When scandium replacing hafnium in polar orthorhombic HfO₂ (Pca2₁, no. 29) (charge 0, spin 1/2, about C1 symmetry, nucleus: Hf with 7 O at 2.03 to 2.25 Å, 2.25 Å from the atom with the most spin) is calculated with PBEsol on HSE06 geometries (remark: a lower, rearranged state exists; the electron may be partly the host's own), the site spin magnetisation (Voronoi-cell integration) is -0.009 electrons.
We ran r2SCAN on HSE06 geometries on vanadium (V, which isn't a vacancy) on Si's site next to a vacancy of C in 4H-SiC (P63mc) (4H polytype, charge +2, spin 1/2, on the hexagonal site of C and the quasi-cubic site of Si, about Cs symmetry, nucleus: Si with 4 C at 1.87 to 1.89 Å, 3.11 Å from the atom with the most spin, mean of 2 alike) and found that its site spin magnetisation (Voronoi-cell integration) is 0.007 electrons.
We ran r2SCAN on HSE06 geometries on silicon replacing hafnium neighboring nitrogen replacing oxygen in ZrHfO₄ (Pc, no. 7) (polar orthorhombic phase, Hf and Zr in alternate (001) planes, charge 0, spin 1/2, on the O site with 2 Hf and 1 Zr at a mean 2.11 Å, about C1 symmetry, nucleus: Si with 4 O at 1.68 to 1.98 Å and 1 N at 1.83 Å, part of the defect, 1.83 Å from the atom with the most spin) (remark: this charge is never the stable one) and found that its site spin magnetisation (Voronoi-cell integration) is -0.013 electrons.
When calcium replacing tin in cassiterite (SnO₂) (charge +1, spin 3/2, about Cs symmetry, nucleus: Sn with 6 O at 1.97 to 2.14 Å, 2.14 Å from the atom with the most spin) is calculated with r2SCAN on HSE06 geometries (remark: the ground state is unsure), the site spin magnetisation (Voronoi-cell integration) is -0.007 electrons.
We ran r2SCAN on HSE06 geometries on an oxygen-site vacancy neighboring niobium replacing zirconium in m-ZrO₂ (charge 0, spin 1/2, on the O site with 4 Zr at a mean 2.21 Å, about C1 symmetry, nucleus: Zr with 6 O at 2.07 to 2.22 Å, 3.39 Å from the atom with the most spin) and found that its site spin magnetisation (Voronoi-cell integration) is -0.002 electrons.